Computed values

Compound & Symmetry & Functional & Remark & Energy of mixing ΔE_mix (reference states: Mg2Sc2Zr and Mg2Sc2Ti, both in space group I4/mmm) [meV per atom] \\
\hline
Mg6Sc6ZrTi2 & Fmmm & mBEEF & doubtful: it includes the strain energy of another functional's geometry & 3.733 \\